Within r2SCAN + SOC, electrons in ZnGeF6 [R-3] is found to have a Seebeck coefficient (1e+18 cm⁻³ doping, 600 K) of -504 μV/K, a Seebeck coefficient (1e+19 cm⁻³ doping, 600 K) of -308 μV/K and a Seebeck coefficient (1e+20 cm⁻³ doping, 600 K) of -131 μV/K.
Within HSE06 + SOC, electrons in As4GeSiZn2 [I-42m, No. 121] is found to have a Seebeck coefficient (1e+18 cm⁻³ doping, 600 K) of -340 μV/K, a Seebeck coefficient (1e+19 cm⁻³ doping, 600 K) of -234 μV/K and a Seebeck coefficient (1e+20 cm⁻³ doping, 600 K) of -92 μV/K.
Electrons in N2STe2Y4 [C2/m, No. 12] was studied in r2SCAN + SOC (remark: The undoped crystal's own electrons and holes change the coefficient by 10 μV/K or more up to 10¹⁸ per cm³ at 900 K, and the second set's often at heavier doping and lower temperature too. Those values hang on the gap, and on giving electrons and holes the same relaxation time. r2SCAN usually makes a gap too narrow. HSE06 gives these bands a gap of 1.51 eV), where its Seebeck coefficient (1e+18 cm⁻³ doping, 600 K) equals -635 μV/K, its Seebeck coefficient (1e+19 cm⁻³ doping, 600 K) equals -437 μV/K, its Seebeck coefficient (1e+20 cm⁻³ doping, 600 K) equals -242 μV/K and its Seebeck coefficient (1e+21 cm⁻³ doping, 600 K) equals -63 μV/K.
Electrons in PrSF [P4/nmm] was studied in HSE06, where its Seebeck coefficient (1e+18 cm⁻³ doping, 600 K) equals -473 μV/K, its Seebeck coefficient (1e+19 cm⁻³ doping, 600 K) equals -278 μV/K and its Seebeck coefficient (1e+20 cm⁻³ doping, 600 K) equals -109 μV/K.
Holes in B6C [R-3m, No. 166] was studied in r2SCAN + SOC (remark: The undoped crystal's own electrons and holes change the coefficient by 10 μV/K or more up to 10²¹ per cm³ at 300 K, up to 10²¹ at 600 K and up to 10²¹ at 900 K, and the second set's often at heavier doping and lower temperature too. Those values hang on the overlap, and on giving electrons and holes the same relaxation time. r2SCAN can close a real gap), where its Seebeck coefficient (1e+18 cm⁻³ doping, 600 K) equals 45 μV/K, its Seebeck coefficient (1e+19 cm⁻³ doping, 600 K) equals 46 μV/K, its Seebeck coefficient (1e+20 cm⁻³ doping, 600 K) equals 51 μV/K and its Seebeck coefficient (1e+21 cm⁻³ doping, 600 K) equals 72 μV/K.
Within HSE06 + SOC, holes in MgSb2O6 [P42/mnm] is found to have a Seebeck coefficient (1e+18 cm⁻³ doping, 600 K) of 639 μV/K, a Seebeck coefficient (1e+19 cm⁻³ doping, 600 K) of 442 μV/K, a Seebeck coefficient (1e+20 cm⁻³ doping, 600 K) of 249 μV/K and a Seebeck coefficient (1e+21 cm⁻³ doping, 600 K) of 92 μV/K.
Holes in Mg4SeTe3 [R3m, No. 160] was studied in r2SCAN + SOC, where its Seebeck coefficient (1e+18 cm⁻³ doping, 600 K) equals 554 μV/K, its Seebeck coefficient (1e+19 cm⁻³ doping, 600 K) equals 358 μV/K, its Seebeck coefficient (1e+20 cm⁻³ doping, 600 K) equals 181 μV/K and its Seebeck coefficient (1e+21 cm⁻³ doping, 600 K) equals 91 μV/K.
Within r2SCAN + SOC, holes in Ba2CaS4Sn [P2/m, No. 10] is found to have a Seebeck coefficient (1e+18 cm⁻³ doping, 600 K) of 665 μV/K, a Seebeck coefficient (1e+19 cm⁻³ doping, 600 K) of 469 μV/K, a Seebeck coefficient (1e+20 cm⁻³ doping, 600 K) of 284 μV/K and a Seebeck coefficient (1e+21 cm⁻³ doping, 600 K) of 130 μV/K.